First-principles data

Within r2SCAN-D4//ωB97X-D3(BJ), the gas-phase ion-pair formation e⁻ + SiCpF → SiF⁺ + Cp⁻ + e⁻ (remark: not checked against measurements) is found to have a thermochemical threshold energy at 0 K of 9.08 eV.
Within r2SCAN-D4//ωB97X-D3(BJ), the gas-phase ion-pair formation e⁻ + ZrCl(OMe)3 → ZrCl(OMe)2⁺ + OCH3⁻ + e⁻ (remark: not checked against measurements) is found to have a thermochemical threshold energy at 0 K of 9.72 eV.
Within r2SCAN-D4//ωB97X-D3(BJ), the reaction CF₂I₂(g) + e⁻ → CFI₂⁺(g) + F(g) + 2e⁻ is found to have a thermochemical threshold energy at 0 K of 12.28 eV.
Within ωB97M-V//ωB97X-D3(BJ), the gas-phase dissociative electron attachment e⁻ + CH3CF2 → CH3CF + F⁻ (parent molecule: 1,1-difluoroethyl radical) (remark: not checked against measurements) is found to have a thermochemical threshold energy at 0 K of 1.24 eV.